Calculations on one H₂ molecule on free-standing monolayer H-phase MoS₂ with a seven-atom vacancy of one Mo and its six S neighbours (dissociated, with chemical bonding to the sheet) with HSE06-D3(BJ) on r2SCAN+rVV10 geometries (remark: one such state, which may not be the lowest) yield a total spin magnetic moment of 4 Bohr magnetons and a calculated Eg at Γ (74-atom periodic sheet) of 0.58 eV.

Calculations on interstitial C near the a-Al₂O₃/a-InGaZn₄O₇ interface (1.8 Å into the amorphous InGaZn4O7 from interface 1, bonded to 3 O at charge +4, bonded to 1 O + 2 Zn at charge 0, Fermi level at the VBM of amorphous InGaZn4O7, against graphite) with HISS (remark: one site in one model; not checked against measurements) yield a defect formation energy in charge state +1 of 1.48 eV and a defect formation energy in charge state 0 of 4.79 eV.

Calculations on an O atom (bonded to 1 In and 2 Ga; 3.55 Å from the defect) at interstitial H (charge -1; as H on metal; nearest metals Ga at 1.6 Å, Ga at 1.6 Å, Ga at 2.5 Å, Ga at 3.1 Å and Ga at 3.3 Å) in amorphous In-Ga-Zn oxide (In:Ga:Zn = 1:4:1) with LAK on r2SCAN geometries (remark: such values missed their lab check; a learned potential made the glass; usually not the lowest form at this charge; includes a lasting rearrangement of the glass) yield a ¹⁷O quadrupolar coupling constant C_Q of 5.13 MHz.

Calculations on an N atom (in C12H33HfN4; bonded to 2 C and Hf, and to Ga of the surface) of reacted Hf(NEtMe)4 (turned into C12H33HfN4 (with H from the slab, on Ga and O)) on amorphous InGaZnO4 with 6.9 OH per nm² (coverage 0.43 per nm²) with r2SCAN ΔSCF on r2SCAN+rVV10 geometries (remark: its lab check passed, but had no case like this; one small patch, and a learned potential made the glass; the surface is metastable, as it has a lower form; other products may be lower) yield a binding energy Eb of the nitrogen 1s level with respect to the vacuum level of the surface without adsorbates (calibrated to one measured line) of 403.17 eV.

Calculations on tin at an interstitial site in cubic calcium fluoride (minimum-energy geometry along the jump path) with DFT-PBEsol (remark: depends on the cell's size; a rival form or path lies close; not checked against measurements) yield a lowest principal elastic dipole moment at charge 0 (positive sign: defect expands the lattice) of 16.0 eV, a median of the three elastic dipole tensor eigenvalues for the defect with charge 0 (positive when the crystal tends to expand) of 17.3 eV and a largest eigenvalue of the defect force-dipole tensor at charge 0 (positive when the defect expands the lattice) of 20.3 eV.

With DFT (LDA), we obtain for polar orthorhombic (Pca21) HfO₂ with Sc on 6.25% of the cation sites and compensating vacancies on 1.56% of the O sites (film orientation (111), biaxial strain +3%, one Hf₃₀Sc₂O₆₃ SQS, switching path: uniform, via tetragonal) (remark: not checked against measurements; the tetragonal structure is distorted) a transition-state energy for polarization switching, relative to the initial polar state of 32.8 meV per formula unit, an energy of the switched state relative to the initial state, with the dopant sites unchanged of 9.4 meV per formula unit and a ½ΔP on switching, c-axis component of 44.8 μC cm⁻².

Calculations on diffusion of the interstitial O along the coincidence interface of tetragonal WSi2(110) with N-terminated TiN(111) (coincidence-site match of 4:9 surface cells, θ = 0.2°, TiN strain 1.2%, 0.4%) with DFT (r2SCAN) (remark: this method missed its lab check; an idealized interface; some host atoms leave their sites in the lowest form) yield a migration energy barrier in the [1̄11] direction of 1.46 eV, a migration activation energy in-plane, at right angles to [1̄11] of 1.46 eV, a migration barrier along the easiest direction, referenced to bulk of 0.51 eV and a migration barrier in the easiest direction minus the bulk's, plus the segregation energy of -3.69 eV.

Calculations on a Ga atom (bonded to 4 O; 3.50 Å from the defect) at interstitial H (charge -1; as H on metal; nearest metals Ga at 1.5 Å, Ga at 2.7 Å, Ga at 2.9 Å, In at 3.2 Å and Ga at 3.3 Å) in amorphous In-Ga oxide (In:Ga = 1:5) with LAK on r2SCAN geometries (remark: such values missed their lab check; a learned potential made the glass; usually not the lowest form at this charge; includes a lasting rearrangement of the glass) yield a C_Q(⁷¹Ga) of 22.1 MHz.

Calculations on the reaction (O)2Sn(NMe2)2* + H2O → (O)2Sn(NMe2)(OH)* + HNMe2 (co-reactant's ligand exchange; following O-H* + Sn(NMe2)4 → O-Sn(NMe2)3* + HNMe2 and then O-H* + O-Sn(NMe2)3* → (O)2Sn(NMe2)2* + HNMe2; the grafted Sn is bonded to two O of the surface) on non-crystalline SiO₂ bearing 4.1 surface OH groups per nm² (simulation box cross-sectional area: 1.45 nm2) with HSE06-D3(BJ)//r2SCAN+rVV10 with a CCSD(T) cluster correction (remark: not checked against measurements; one patch of a glass that a learned potential made) yield an E_ads before reaction (negative = bound) of -0.68 eV, a ΔE from infinitely separated reactants to infinitely separated products of 0.04 eV, an energy change on going from infinitely separated reactants to surface-bound products, before any desorb of -1.49 eV and a desorption energy E_des of the gaseous product of 1.53 eV.

With PBEsol ΔSCF on r2SCAN+rVV10 geometries, we obtain for a surface Co atom (bonded to 9 Co, and to P of the adsorbate; level with the adsorbate-free surface's top heavy atom; one of 3 alike) beside reacted PCl3 (split into P (on Co) and 3 × Cl (on Co)) on pristine cobalt (0001) substrate (θ = 1.19 nm⁻²) (remark: its lab check passed, but had no case like this; its calibration, in a metal, may not carry over; other products may be lower; about the mean of a spin-split line) a Co 2p3/2 core-level binding energy relative to EF (calibrated against one experimental peak) of 778.27 eV.

With rev-vdW-DF2, we obtain for HCO* on Ru(0001) bearing 1.9 pre-adsorbed 1,3-cyclohexadiene (chd) molecules per nm² (1.59 nm² cell, chd: 1,3-cyclohexadiene) (remark: this method missed its lab check on clean surfaces; an adsorbed state may be short-lived; the clean surface's cell may differ in width) a coverage-induced change in adsorption energy from the clean surface (positive if weaker) of 0.00 eV.

With RPBE on r2SCAN geometries, we obtain for one impact of a neutral 25 eV Kr atom on Si(100)-(2×1), with one H on each dimer atom (incident along the normal, on a line that passes 1.92 Å from Si 1.2 Å below the top and 0.14 Å from Si 2.5 Å below the top, slab at 0 K, at the moment of the greatest force on the projectile) (remark: not checked against measurements; one trajectory, not a mean) an E_pot relative to the resting slab plus the isolated projectile of 11.66 eV.

Calculations on a Nb atom (in Cl4Nb; bonded to 4 Cl, and to O and 2 Ir of the surface) of reacted NbCl5 (split into Cl4Nb (on Ir and O) and Cl (on Ir)) on Ir(111) surface with a 1/4 ML (2×2) oxygen overlayer in fcc hollow sites (θ = 0.98 nm⁻²) with r2SCAN+rVV10 (remark: other products may be lower) yield a min. Nb-Cl bond distance of 2.32 Å, a Nb-Cl bond length (max) of 2.82 Å, a Nb–O bond length to the surface of 1.78 Å, a minimum Nb–Ir bond distance to the substrate of 2.61 Å, a length of the longest bond from niobium to surface iridium of 3.18 Å and a height z (z = 0 at the top heavy atom of the adsorbate-free surface) of 1.1 Å.

With PBEsol ΔSCF on r2SCAN+rVV10 geometries, we obtain for a C atom (in C5H5; bonded to H and 2 C, and to Al of the surface) of the adsorbed product of the step CoCp2 → Co(C5H5)* + C5H5* on bare Al(111) (coverage 0.91 per nm²) (remark: its lab check passed, but had no case like this; the product may have lower forms) a C 1s core-level binding energy relative to EF (calibrated against one experimental peak) of 284.33 eV.

Calculations on B on Ga's site next to Ga on As's site in zinc-blende GaAs (F-43m) (charge +1, spin 1/2, about Cs symmetry, nucleus: Ga with 4 As at 2.45 to 2.48 Å, 6.08 Å from the atom with the most spin, mean of 2 alike) with r2SCAN on HSE06 geometries (remark: probably depends on the cell's size; the isotropic part lacks core polarization; in a test radical the isotropic part was over 25% off the all-electron value) yield a Fermi contact term for ⁶⁹Ga of 18.4 MHz and a dipolar hyperfine coupling T(⁶⁹Ga) (A∥ = A_iso + 2T) of 5.00 MHz.

Calculations on the elementary step NH₃(ads) + O(ads) → NH₂(ads) + OH(ads) on the Al-terminated (100) surface of NiAl with harmonic transition-state theory on rev-vdW-DF2 (remark: this method missed its lab check on barriers) yield a log10(k_rev/s⁻¹) at 300 °C, per site at unit coverages of 8.8.

With hybrid DFT (HSE06), we obtain for a nitrogen substitutional on oxygen next to an yttrium substitutional on hafnium in HfSiO₄ (hafnium silicate) (I4₁/amd, no. 141) (charge 0, spin 1, about Cs symmetry, nucleus: O with 1 Si at 1.58 Å, 1 Hf at 2.13 Å and 1 Y at 2.38 Å, 2.61 Å from the atom with the most spin) a ¹⁷O isotropic hyperfine coupling constant of -2.90 MHz, a ¹⁷O dipolar hyperfine coupling T (A∥ = a_iso + 2T) of -2.71 MHz, a ¹⁷O quadrupole coupling constant of -3.14 MHz, an asymmetry parameter of the electric-field-gradient (EFG) tensor of 0.54, a N↑ − N↓ in the atom's Voronoi cell of 0.041 electrons and a s-orbital spin population in the atom's PAW sphere of 0.001 electrons.

Calculations on selenium-doped c-BN (F-43m) (Se on 6.25% of N sites, 5.3×10²¹ Se atoms per cm³) (host at its undoped r2SCAN lattice constants, with an ordered array of neutral impurities) with DFT (r2SCAN) (remark: not checked against measurements) yield an average linear lattice strain if the cell were allowed to relax of 2.467 %, a lattice strain Δa/a0 normalised by the number of dopant atoms per unit volume of 4.64 Å3 and a calculated band gap change due to dopant-induced lattice strain alone of -0.097 eV.

With ωB97M-V/C-PCM//B3LYP-D4, we obtain for Si-Si bond breaking in Si(OH)F-Si by HF/H₃O⁺ in water, edge site, ten-atom Si cage with H termination, (100)-face cluster model (3 additional explicit water molecules, 1 M preassociated etchant, associative pathway) (remark: this method missed its lab check; the change with temperature is unreliable) a base-10 logarithm of the per-bond Eyring rate in s⁻¹ at 80 °C and a pre-associated etchant concentration of 1 mol L⁻¹ of -4.2.

With HSE06 on r2SCAN geometries, we obtain for a Zn atom (bonded to 4 O; 3.80 Å from the defect) at an O vacancy holding two H (charge +2; as one H on metal and a hydroxyl; the missing O was bonded to 1 Ga and 3 Zn; nearest metals Ga at 1.7 Å, Zn at 2.3 Å, Zn at 2.8 Å, Zn at 3.0 Å and Zn at 3.4 Å) in Ga-Zn-O in the amorphous phase (Ga:Zn at. ratio 1:2) (remark: such values missed their lab check; a learned potential made the glass) a ⁶⁷Zn quadrupolar coupling constant C_Q of -18.2 MHz.

Calculations on a boron substitutional on indium next to hydrogen at an interstitial site in cubic indium phosphide (F4̄3m, no. 216) (charge -1, C3v symmetry, local vibrational mode: the highest of 7 found about its light atoms, mainly a stretch of B-H) with DFT (r2SCAN) (remark: the defect has a further local mode, which wasn't calculated) yield a deuterium isotopic shift Δν in the harmonic approximation (D substituted for the defect H) of -637.1 cm-1, a ratio of harmonic wavenumbers before and after replacing the H atom in the defect with deuterium of 1.361 and an isotopic shift Δν in the harmonic approximation (¹⁰B relative to ¹¹B at the B atom of the defect) of 9.3 cm-1.

Calculations on beryllium at an interstitial site in W₂C (ditungsten carbide) (P3̄1m, no. 162) with RPBE on r2SCAN geometries (remark: not checked against measurements) yield a solution energy of Be relative to bulk Be of 1.68 eV.

Calculations on an F atom (bonded to Cl) of intact adsorbed ClF3 on hydroxylated anatase TiO2(001), with 4.7 terminal OH per nm² (coverage 0.78 per nm²) with r2SCAN ΔSCF on r2SCAN+rVV10 geometries (remark: not checked against measurements; the real surface's full reconstruction is left out; partly dissociated, with a bond stretched by over 18%; less sure, as electrons probably drifted into a level that the hole pulls down) yield a core-level F 1s binding-energy shift relative to F bonded to Cl in gaseous ClF₃, a mean over 3 such atoms of -3.67 eV and a screening-induced part of the F 1s core-level shift relative to the average of 3 F atoms bonded to Cl in free ClF₃ molecules of -2.35 eV.

With PBEsol on HSE06 geometries, we obtain for an yttrium substitutional on hafnium next to hydrogen at an interstitial site in ferroelectric orthorhombic hafnium oxide (charge -1, spin 1/2, about C1 symmetry, nucleus: O with 2 Hf at 2.01 to 2.04 Å and 1 Y at 2.29 Å, 2.37 Å from the atom with the most spin) (remark: this charge is never the stable one; the electron may be partly the host's own) a ¹⁷O isotropic hyperfine coupling constant of -11.1 MHz, a ¹⁷O dipolar hyperfine coupling T (A∥ = a_iso + 2T) of -6.67 MHz, a ¹⁷O quadrupole coupling constant of 0.96 MHz and a N↑ − N↓ in the atom's Voronoi cell of 0.044 electrons.

With B2GP-PLYP-D3(BJ)//ωB97X-D3(BJ), we obtain for the gas-phase dissociative ionization e⁻ + Ti(NMe2)3(O2CH) → Ti(NMe2)2(O2CH) + NMe2⁺ (rearranged) + 2 e⁻ (remark: not checked against measurements) a minimum energy thermochemically required for the reaction at 0 K of 8.95 eV.

With DFT-PBEsol, we obtain for wurtzite GaN doped with 4.17% Cr on the cation sites (unstressed, disorder represented by a single Ga₄₆Cr₂N₄₈ quasirandom cell) (remark: not checked against measurements) a lattice parameter a of 3.187 Å and a lattice parameter c of 5.179 Å.

With harmonic transition-state theory on RPBE//rev-vdW-DF2, we obtain for scission of SiH₃CH₃* into CH₃* and SiH₃* on Si-terminated WSi₂ (112) in its tetragonal form, precovered with 14.5 silicon atoms per nm² (slab area 1.24 × 10⁻¹⁴ cm² per cell) (remark: the surface itself rearranges; an adsorbed state may be short-lived; the layer rearranges into a lower form than its reference; the search may have missed a lower arrangement of the layer) a log10(k_rev/s⁻¹) at 300 °C, per site at unit coverages of -15.6.

Calculations on an arsenic substitutional on aluminum in ordered Ga₀.₂₅Al₀.₇₅P (P4̄3m, no. 215) (atomically ordered alloy) with r2SCAN with HSE06 band edges yield an E_ZPL (electron capture, initial charge +2) of 1.41 eV, a Franck-Condon shift dFC for capture of an electron by a center of charge +2 of 0.22 eV, an average phonon energy for electron capture in charge state +2 of 40 meV, a lower bound on the HR factor for electron capture at charge +2 of 5.6, a classical barrier for nonradiative electron capture in the +2 charge state of 1.57 eV and a full width at half maximum of the emission band at room temperature for electron capture at charge +2 of 0.28 eV.

With r2SCAN ΔSCF on r2SCAN+rVV10 geometries, we obtain for a Cl atom (bonded to 3 Ni of the surface) of the adsorbed product of the step MoCl5 → MoCl4* + Cl* on pristine nickel (111) substrate (θ = 1.20 nm⁻²) (remark: its lab check passed, but had no case like this; the product may have lower forms) a Cl 2p3/2 core-level binding energy relative to EF (calibrated against one experimental peak) of 198.53 eV.

With RPBE//r2SCAN+rVV10, we obtain for the etch step (*N)2(*NH)SiF + F2(g) → (*N)2SiF2···*NHF (F2 adding across the Si-N back bond (to *NH)) on Si₃N₄ (amorphous, surface F: 4.3 nm⁻², surface NH: 4.3 nm⁻²) (initial Si coordination: F 1.59, N 1.69, N 1.80, N 1.84 Å, cell area 1.16 nm²) (remark: not checked against measurements; one patch of a glass that a learned potential made; one site of one small amorphous model; the surface is metastable, as it has a lower form) a product energy relative to the separated reactants at the best site found of -1.16 eV.

With DFT (r2SCAN), we obtain for an O atom (bonded to 4 Zn; 3.40 Å from the defect) at an O vacancy holding one H (charge -1; as H on metal; the missing O was bonded to 2 In and 2 Zn; nearest metals In at 2.2 Å, In at 2.3 Å, Zn at 2.4 Å, Ga at 2.9 Å and Zn at 3.0 Å) in amorphous In-Ga-Zn oxide (In:Ga:Zn = 2:1:3) (remark: not checked against measurements; a learned potential made the glass; it may ionize in a larger cell; metals trap two of the electrons, and in HSE06 such forms are almost never as stable as charge +1; without the cell's charged background, about 0.2 eV higher per unit of positive charge; with the core hole its sign may differ) an initial-state O 1s core-level shift (CLS) from the mean O binding energy in the defect-free film of 0.52 eV and a change in the atom's initial-state O 1s binding energy on introducing the defect of 0.06 eV.

Calculations on t-phase HfO₂ (P42/nmc) doped with 6.25% Y (cation-site basis) and 3.12% H (anion-site basis) (unstressed, disorder represented by a single Hf₃₀Y₂O₆₂H₂ quasirandom cell) with r2SCAN+rVV10 (remark: not checked against measurements) yield a pseudocubic short-axis length of 5.059 Å, an intermediate pseudo-cubic cell parameter of 5.069 Å and a longest pseudocubic lattice constant of 5.171 Å.